Simulation summary

crystal, symmetry, case, method, result
Ga5RuSc, P4/mmm, "tantalum-for-scandium substitution, sublattice concentration 1/4", r2SCAN meta-GGA, cell parameter a 4.183 Å; unit-cell edge length c 6.654 Å; average nearest-neighbor distance at the 14-coordinate dopant site 2.945 Å; volumetric strain based on volume per atom -1.358 %
CrMoNb2N4, C2/m, -, r2SCAN meta-GGA, cell parameter a 5.026 Å; b-axis length 2.927 Å; unit-cell edge length c 11.07 Å
GaCu2AsSe4, I-42m, -, r2SCAN meta-GGA, cell parameter a 5.711 Å; unit-cell edge length c 11.32 Å; density 5.285 g/cm³; mean NN distance 2.437 Å; smallest interatomic separation 2.405 Å
magnesium orthosilicate, Fd-3m, "manganese-for-magnesium substitution, sublattice concentration 1/16", HSE06 hybrid DFT, cell parameter a 8.081 Å; average nearest-neighbor distance at the 6-coordinate dopant site 2.130 Å; volumetric strain based on volume per atom 0.775 %
ZnCu2Y3Mg3, P31m, "palladium-for-copper substitution, sublattice concentration 1/6", r2SCAN meta-GGA, cell parameter a 7.504 Å; unit-cell edge length c 4.017 Å; average nearest-neighbor distance at the 9-coordinate dopant site 2.971 Å; volumetric strain based on volume per atom 0.133 %
Sn2Cd2Ag4Te7Se, Cm, middle pair, HSE06 hybrid DFT, cell parameter a 27.35 Å; b-axis length 9.131 Å; unit-cell edge length c 9.070 Å; d_min(Se–Se) 6.540 Å
ordered CdSe0.5Te0.5, P4/nmm, -, r2SCAN meta-GGA, cell parameter a 4.176 Å; unit-cell edge length c 11.81 Å; density 6.955 g/cm³; mean NN distance 2.829 Å; smallest interatomic separation 2.765 Å
Pd4IrMg5, P4/mmm, -, r2SCAN meta-GGA, cell parameter a 3.177 Å; unit-cell edge length c 15.31 Å; density 7.944 g/cm³; mean NN distance 2.705 Å; smallest interatomic separation 2.677 Å